| Crystal | Symmetry | Case | Theory | Remark | Result |
|---|---|---|---|---|---|
| AlCuTe2 | Pm | two-dimensional crystal, N = 2 layers | TASK | - | ionization energy 4.58 eV |
| AgNO3 | P21212 | (001) surface, 20.4 Å film | HSE | - | ionization energy 7.63 eV |
| KH2N(010) slab | P21212 | d_slab = 10.5 Å | r²SCAN | - | surface energy per unit area 0.12 J/m^2 |
| Co5W(10-10) slab | P-62m | d_slab = 11.3 Å | HSE | doubtful: it includes the strain energy of another functional's geometry | surface energy per unit area 1.60 J/m^2 |
| La6AgGa | C2/m | - | GGA-PBEsol | - | unit cell dimension a 7.513 Å; cell length b 7.514 Å; lattice parameter c 9.254 Å |
| Ti3NbC2N2 | R3m | (11-20) surface, 7.6 Å film | r²SCAN | - | mean nearest-neighbor separation 2.046 Å; film thickness measured between the outermost atomic centers 6.287 Å; separation of the closest pair of atoms 1.939 Å |
| MgCa2BaSe4 | Cmcm | Br dopant on a Se site (Br_Se) (next to 4 Ca), 1 out of 16 | r²SCAN | - | substitution energy E_sub 0.69 eV |
| Zn5Cd2S7 | Cm | Au dopant on a Cd site (Au_Cd) (site 1 of 2), 1 out of 4 | HSE | - | calculated widest DOS gap near the Fermi level EF 2.100 eV; calculated energy gap between occupied and unoccupied states 0.000 eV |